First-principles data

ωB97M-V/SMD//B3LYP-D4 gives the second transition state in the aqueous oxidation of the Ge-Ge bond of GeH(GeH3)(OH)-GeH3 (a cluster model of germanium) by peracetic acid (3 further explicit waters, etchant at 1 mol/L, multistep oxidation; at this point: 2 H transfers) a Wiberg bond order (WBO) of the germanium–germanium bond to the leaving group of 0.96, a net atomic charge of the germanium centre from intrinsic atomic orbitals of 0.56 e and an IAO charge on the leaving Ge of 0.26 e.
ωB97M-V/SMD//B3LYP-D4 gives the third transition state in the aqueous cleavage of the Ge-Ge bond of GeHF2-GeH3 (a cluster model of germanium) by F⁻ (3 further explicit waters, etchant at 1 mol/L, associative path; at this point: Ge-Ge breaks) a Wiberg bond order (WBO) of the germanium–germanium bond to the leaving group of 0.17, a net atomic charge of the germanium centre from intrinsic atomic orbitals of 1.55 e and an IAO charge on the leaving Ge of -0.37 e.
ωB97M-V/SMD//B3LYP-D4 gives the intermediate in the aqueous cleavage of the Ge-Ge bond of GeH(GeH3)2-GeH3 (a cluster model of germanium) by F⁻ (3 further explicit waters, etchant at 1 mol/L, direct path with no adduct; at this point: with the bond broken and a new group on the center) a Wiberg bond order (WBO) of the germanium–germanium bond to the leaving group of 0.07, a net atomic charge of the germanium centre from intrinsic atomic orbitals of 0.54 e, an IAO charge on the leaving Ge of -0.33 e and a Wiberg bond order (WBO) of the new germanium–fluorine bond of 0.48.
ωB97M-V/SMD//B3LYP-D4 predicts that the first transition state in the aqueous cleavage of the Ge-Ge bond of Ge(GeH3)(OH)2-GeH3 (a cluster model of germanium) by H3PO4 (3 further explicit waters, etchant at 1 mol/L, associative path; at this point: Ge-O forms and H transfer) has a Wiberg bond order (WBO) of the germanium–germanium bond to the leaving group of 0.93, a net atomic charge of the germanium centre from intrinsic atomic orbitals of 0.95 e, an IAO charge on the leaving Ge of 0.24 e and a Wiberg bond index of the forming Ge–O bond of 0.42.